Computed values

At the r2SCAN+rVV10 level, K<sub>2</sub>ZnCl<sub>2</sub>F<sub>2</sub> (space group I4/mmm) shows a bulk modulus of 38 GPa.

According to r2SCAN meta-GGA, Fe13Si2 (space group P-1) has a bulk modulus of 171 GPa.

At the r2SCAN+rVV10 level, La<sub>2</sub>NiGa<sub>10</sub> (space group I4/mmm) shows a bulk modulus of 85 GPa.

According to r2SCAN meta-GGA, La<sub>2</sub>Ag<sub>3</sub> (space group Cmcm) has a bulk modulus of 53 GPa.

According to r2SCAN meta-GGA, AgCuCdSiS<sub>4</sub> (space group Pc) has a bulk modulus of 71 GPa.

According to r2SCAN meta-GGA, BaPtSb (space group P-6m2) has a bulk modulus of 64 GPa.

According to r2SCAN meta-GGA, Ti<sub>3</sub>WC<sub>4</sub> (space group R-3m) has a bulk modulus of 293 GPa.

According to r2SCAN meta-GGA, NdPt<sub>2</sub>B (space group P6<sub>2</sub>22) has a bulk modulus of 154 GPa.